PET-MAD-S 1.6+D3(BJ) (machine-learned potential) run on InGaAlP3 (P3m1) finished: atomic volume = 21.8 Å3/atom
r2SCAN run on Mn2CoNi (P4/mmm) finished: atomic volume = 12.0 Å3/atom